Calculated properties

r²SCAN predicts that MgIr (Pm-3m) has a N(E_F) with SOC of 0.80 per eV per atom and a spin-orbit-corrected cohesive energy E_coh of 4.32 eV atom⁻¹. r²SCAN predicts that HfZrCTe (R3m) has a N(E_F) with SOC of 0.16 per eV per atom.